Calculated properties

MgTiO3 (C2/m), N substituting for O (3-fold site), 1 in 18 / PBE (remark: doubtful: it includes the strain energy of another functional's geometry) / substitution energy E$_{sub}$: 5.1 eV
rhombohedral Al$_4$PAs$_2$Sb(11$\bar{2}$0) (R3m, No. 160), film thickness 4.1 Å / SevenNet-0 (machine-learned potential) / specific surface energy: 0.4 J m-2